First-principles data

| Compound | Case | Method | Remark | Result |
|---|---|---|---|---|
| atomic fluorine on the silicon-terminated (112) face of tetragonal WSi2 precovered with oxygen at 4.8 atoms/nm² | slab area 1.24 × 10⁻¹⁴ cm² per cell | optB88-vdW//rev-vdW-DF2 | the same calculation in rev-vdW-DF2 missed its lab check on clean surfaces; the surface itself rearranges | binding energy to the surface (negative if bound) -5.90 eV; coverage-induced change in adsorption energy from the clean surface (positive if weaker) -0.27 eV |
| atomic Cl adsorbed on Ru/Si-terminated CsCl-type RuSi(110) precovered with 6.2 CO per nm² | slab area 0.97 × 10⁻¹⁴ cm² per cell | rev-vdW-DF2 | this method missed its lab check on clean surfaces; the surface itself rearranges | binding energy to the surface (negative if bound) -3.01 eV; coverage-induced change in adsorption energy from the clean surface (positive if weaker) 0.03 eV |
| CO on chlorine-treated α-Al2O3(0001) with 5.1/nm² terminal Cl and 5.1/nm² bridging OH | molecular adsorption, coverage 0.73 nm⁻² | RPBE-D3//r2SCAN+rVV10 | not checked against measurements | ΔE_ads (negative means binding) -0.19 eV |
| N2 adsorbed on Ru(0001) precovered with 3.1 Me-amd per nm² | 1.59 nm² cell, Me-amd: N,N'-dimethylacetamidinate | optB88-vdW//rev-vdW-DF2 | the same calculation in rev-vdW-DF2 missed its lab check on clean surfaces | binding energy to the surface (negative if bound) -0.77 eV |
| SiHCl3 adsorbed on (112)-oriented, Si-terminated tetragonal MoSi2 after prior adsorption of 14.5 F atoms/nm² | slab area 1.24 × 10⁻¹⁴ cm² per cell | optB88-vdW//rev-vdW-DF2 | the same calculation in rev-vdW-DF2 missed its lab check on clean surfaces; the surface itself rearranges; the layer has a lower arrangement that the search missed; may include a further rebuilding of the surface | binding energy to the surface (negative if bound) -0.56 eV; coverage-induced change in adsorption energy from the clean surface (positive if weaker) -0.06 eV |
| Ru(CO)5 on Al-precovered (14.9 nm⁻²), Al-terminated RuAl(100) | slab area 1.61 × 10⁻¹⁴ cm² per cell | RPBE//rev-vdW-DF2 | the same calculation in rev-vdW-DF2 missed its lab check on clean surfaces; an adsorbed state may be short-lived; the layer is metastable | binding energy to the surface (negative if bound) 0.05 eV; coverage-induced change in adsorption energy from the clean surface (positive if weaker) 0.45 eV |
| Ti(NMe2)4 adsorbed on bare GaAs(110) | coverage 0.74 per nm², intact | RPBE-D3//r2SCAN+rVV10 | the same calculation in r2SCAN+rVV10 missed its lab check | ΔE_ads (negative means binding) -0.99 eV |
| GaMe3 adsorbed on α-quartz SiO2(10-10) with 7.6 vicinal silanols per nm² | molecular adsorption, coverage 0.76 nm⁻² | HSE06-D3//r2SCAN+rVV10 | the same calculation in r2SCAN+rVV10 missed its lab check | ΔE_ads (negative means binding) -0.76 eV |
| H2 adsorbed on Al/Co-terminated CoAl(110) precovered with 3.3 I per nm² | 0.91 nm² cell | RPBE//rev-vdW-DF2 | the same calculation in rev-vdW-DF2 missed its lab check on clean surfaces; an adsorbed state may be short-lived; only a state on top of the layer, and a chemisorbed one may have been missed; it may split as it lands | binding energy to the surface (negative if bound) 0.01 eV |
| TSA/clean AlN(10-10) | molecular adsorption, coverage 1.08 nm⁻² | r2SCAN+rVV10 | not checked against measurements; at best metastable, as a reacted form is lower in r2SCAN+rVV10 | ΔE_ads (negative means binding) -1.28 eV |
| NO(ads) on freestanding ML-WS2 | molecular adsorption, coverage 0.72 nm⁻² | r2SCAN+rVV10 | not checked against measurements | ΔE_ads (negative means binding) -0.13 eV |
| SiH3Br adsorbed on Si/Ti-terminated C54-TiSi2(131) (axes a < b < c) | - | optB88-vdW//rev-vdW-DF2 | the same calculation in rev-vdW-DF2 missed its lab check; some starts fell apart, so it may be short-lived | binding energy to the surface (negative if bound) -1.62 eV; formation energy relative to SiH4(g), HBr(g) and H2(g) -2.38 eV |